First-principles data

Formula & Symmetry & System & Functional & Remark & Result \\
\hline
gas-phase reaction Ru(tmm)(CO)3 → Ru(tmm)(CO)2 + CO & - & tmm: trimethylenemethane & ωB97M-V//PBE0-D3(BJ) & this method missed its lab check & reaction enthalpy at 298 K 177.1 kJ/mol \\
amorphous Ga₂O₃ & - & O atom (neighbours Ga at 1.84 Å (which has 4 O), Ga at 1.87 Å (4 O), Ga at 2.08 Å (5 O); 3.33 Å from the defect) at an O vacancy (charge +2; the missing O was bonded to 3 Ga; nearest metals Ga at 2.2 Å, Ga at 2.3 Å, Ga at 2.7 Å, Ga at 3.3 Å and Ga at 3.8 Å) & LAK ΔSCF on r²SCAN geometries & not checked against measurements; a learned potential made the glass; without the cell's charged background, about 0.2 eV higher per unit of positive charge & EB(O 1s) − ⟨EB(O 1s, defect-free film)⟩ 0.24 eV \\
hydroxylated monoclinic HfO2(001), with 7.6 bridging OH per nm² & - & band of the Hf-Cl stretch of Cl bonded to Hf (2 modes per cell) at the reacting site after the step O-H* + HfCl4 → O-HfCl3* + HCl, 1.1 nm² cell & DFT-PBEsol & the product may have lower forms & mean bond length ⟨r⟩ of the stretching bonds 2.387 Å \\
(0001)-oriented AlN (uppermost Al sites ¾ NH₂, ¼ NH₃) with N-bound MoOCl₃ left by HCl elimination between MoOCl₄ and a surface N-H group & - & H2 adsorbed, 1.00 nm² cell & r²SCAN+rVV10 & not checked against measurements; the polar slab has an unscreened field; the precursor's own reaction is doubtful; the reference surface relaxed to a lower form & adsorption energy of the intact molecule, negative when bound -0.07 eV \\
gaseous Ni(iPr-dad)2 & - & iPr-dad: 1,4-diisopropyl-1,4-diazabutadiene & ωB97M(2)//PBE0-D3(BJ) & - & energy of the broken-symmetry triplet relative to the broken-symmetry singlet 37.4 kJ/mol \\
CHCHCHCHC* → CHCHC* + C₂H₂* on Mo(321) & - & - & harmonic transition-state theory on optB88-vdW//rev-vdW-DF2 & the same calculation in rev-vdW-DF2 missed its lab check on barriers & log10 k_fwd (s⁻¹) at 200 °C 5.3; log10 k_fwd (s⁻¹) at 300 °C 6.7; log10 k_fwd (s⁻¹) at 400 °C 7.6; log10 of the site-normalized backward rate constant in s⁻¹ at unit coverages, 300 °C 0.7 \\
gas-phase reaction cod → cyclo[CCCH2CH2CHCHCH2CH2] + H2 & - & cod: 1,5-cyclooctadiene & PBE0-D3(BJ) & not checked against measurements & reaction enthalpy at 298 K 217.8 kJ/mol; ΔS at 298 K and 1 bar 125 J/(mol K) \\
reaction of the F⁻ anion with SiH(GeH₃)F–GeH₃ (model compound for SiGe) that cleaves the Si–Ge linkage in water & - & 3 further explicit waters, etchant at 1 mol/L, associative path & PBE0-D3(BJ)/SMD//B3LYP-D4 & this method missed its lab check; ωB97M-V's barriers for Ge and SiGe are far above those from measured etch rates & Gibbs energy of activation at 25 °C taken as the largest increase from the reactants or any preceding minimum 51.6 kJ/mol; log10 k (Eyring, per bond, k in s⁻¹, 25 °C, 1 M etchant) 3.8 \\
free pair of neutral sulfur and cesium atoms & - & lowest electronic state found, the interaction energy over the bare nuclei's repulsion & scalar-relativistic r²SCAN & not checked against measurements & screening function χ at an internuclear separation of 0.25 Å 0.180; screening function χ at an internuclear separation of 0.3 Å 0.144; screening function χ at an internuclear separation of 0.35 Å 0.113; screening function χ at an internuclear separation of 0.4 Å 0.0906; screening function χ at an internuclear separation of 0.45 Å 0.0742; screening function χ at an internuclear separation of 0.5 Å 0.0619 \\
Fe(CO)₅-adsorbed hydroxylated α-Al₂O₃ (0001) surface, 15.3 bridging OH groups/nm² & - & coverage 0.73 per nm², intact & HSE06-D3//r²SCAN+rVV10 & not checked against measurements & adsorption energy (negative if bound) -0.73 eV \\
α-quartz SiO₂ & P3₂21 & F_O–V_Si complex, charge -2, spin 1/2, about C1 symmetry, nucleus: Si with 4 O at 1.60 to 1.65 Å, 1.6 Å from the atom with the most spin & PBEsol on HSE06 geometries & HSE06, which gave the structure, may spread the hole too far & site spin magnetisation (Voronoi-cell integration) 0.008 electrons \\
single Cu adatom on 1.5% biaxially tensile-strained Co(0001) & - & - & transition-state theory on r²SCAN+rVV10 with RPBE's prefactor & not checked against measurements; only a scale, as the barrier is under 3 kT & rate constant k_hop(25 °C) per path, easiest direction 1.1e+11 s⁻¹; rate constant k_hop(100 °C) per path, easiest direction 1.9e+11 s⁻¹; rate constant k_hop(250 °C) per path, easiest direction 3.6e+11 s⁻¹; rate constant k_hop(400 °C) per path, easiest direction 5e+11 s⁻¹ \\
the gas-phase dissociative ionization e⁻ + SiCl2I2 → SiCl2I + I⁺ + 2 e⁻ & - & - & r²SCAN-D4//ωB97X-D3(BJ) & not checked against measurements & thermochemical reaction threshold ΔE(0 K) 13.24 eV \\
Mo₂CoB₂ & Immm & - & DFT-r2SCAN & not checked against measurements & Mo s contribution to the projected density of states at the Fermi level 1 %; percentage Mo p character of the projected density of states at the Fermi level 1 %; Mo-d fraction of the projected DOS at the Fermi energy 48 %; Co-d fraction of the projected DOS at the Fermi energy 42 %; B s contribution to the projected density of states at the Fermi level 1 %; percentage B p character of the projected density of states at the Fermi level 7 % \\
SiH₂I₂* dissociation to SiH₂I* + I* over Si-terminated TiSi(210) (lattice constants b < c < a) & - & - & optB88-vdW//rev-vdW-DF2 & the same calculation in rev-vdW-DF2 missed its lab check; it probably has a faster way to split; no saddle, as the path falls straight to the products; the top lies below the separated reactants or products & activation energy along the proposed path, from the adsorbed reactant -0.02 eV; barrier along the proposed path, relative to the gas-phase reactant -2.04 eV \\
gaseous ScCl2(NEtMe)⁺ & - & doublet, rearranged, cation of: dichloro(ethylmethylamido)scandium & ωB97X-D3(BJ) & - & shortest Sc–Cl distance 2.234 Å; internuclear separation R(Sc–N) 2.175 Å \\
2×2 Al-adatom reconstruction of clean AlN(0001) & - & neutral In atom on Al's site, 1.00 nm² cell & r²SCAN+rVV10 & - & change in the cell's outward dipole (with In in an adatom's place, from the slab with In in the fifth atomic layer) -0.03 e Å; change in the cell's outward dipole (with In in the top atomic layer (a site that bears an adatom), from the slab with In in the fifth atomic layer) 0.05 e Å; change in the cell's outward dipole (with In in the top atomic layer (a threefold site), from the slab with In in the fifth atomic layer) 0.10 e Å; change in the cell's outward dipole (with In in the third atomic layer, from the slab with In in the fifth atomic layer) 0.07 e Å \\
greenockite (CdS) & - & P_Cd & r²SCAN+rVV10 with HSE06 band edges & an unsure finite-size correction & (+3/+1) charge transition level above the VBM 0.80 eV; (+3/+1) charge transition level below the CBM 1.43 eV \\
TiN(111) with a full NH adlayer extending the nitrogen sublattice & - & Cl atom (in Cl3Ti; bonded to Ti; accepting an H bond from N; Cl-Ti 2.43 Å) of the adsorbed product of the step N-H* + TiCl4 → N-TiCl3* + HCl, coverage 1.08 per nm² & RPBE ΔSCF on r²SCAN+rVV10 geometries & its lab check passed, but had no case like this; an idealized termination; the product may have lower forms & chlorine 2p3/2 electron binding energy below the Fermi level after calibration against a single experimental peak 197.50 eV \\
Heusler AgAuZn₂ & - & r2SCAN structure & r²SCAN + SOC + Boltzmann transport with a constant mean free path & the same calculation in r2SCAN missed its lab check & ordinary RH (295 K, B → 0) 0.521 ×10⁻¹⁰ m³/C \\
wurtzite AlN with 16.7% Y on the cation sublattice & - & stress-free, one quasi-random Al40Y8N48 cell, lowest unconstrained path found for polarization reversal in 48 formula units & r²SCAN+rVV10 & - & average volume per cation in the transition-state structure 23.16 Å³; c/a (TS) 1.578; calculated band gap (at the transition state) 3.51 eV \\
insertion SiBr₄(g) + SiCl₂(g) → SiBr₃SiBrCl₂(g) & - & - & transition-state theory with Eckart tunneling on r²SCAN-D4//ωB97X-D3(BJ) & the same calculation in ωB97M-V missed its lab check on rates; may be far slower at low pressure & log10 of the high-pressure-limit rate constant (cm³ molecule⁻¹ s⁻¹) at 100 °C -18.5; log10 of the high-pressure-limit rate constant (cm³ molecule⁻¹ s⁻¹) at 200 °C -17.7; log10 of the high-pressure-limit rate constant (cm³ molecule⁻¹ s⁻¹) at 300 °C -17.2; log10 of the high-pressure-limit rate constant (cm³ molecule⁻¹ s⁻¹) at 400 °C -16.8 \\
InP & - & Mn_In, charge -1, 5 unpaired electrons, no free-carrier scattering, 1e20 defects/cm³ & HSE06 (partly with r²SCAN force constants) + T-matrix and Boltzmann transport & the same calculation in r2SCAN missed its lab check on dopants that give free carriers; the defect's scattering is probably a little low; leaves out scattering by the defect's spin or reorientation; the change in the bonds probably reaches beyond the atoms calculated & phononic thermal conductivity kph at 200 K 57.0 W m⁻¹ K⁻¹; phononic thermal conductivity kph at 400 K 30.9 W m⁻¹ K⁻¹; phononic thermal conductivity kph at 600 K 20.6 W m⁻¹ K⁻¹ \\
the gas-phase dissociative electron attachment e⁻ + NH2Br → NH2 + Br⁻ & - & - & r²SCAN-D4//ωB97X-D3(BJ) & not checked against measurements & thermochemical reaction threshold ΔE(0 K) -1.27 eV \\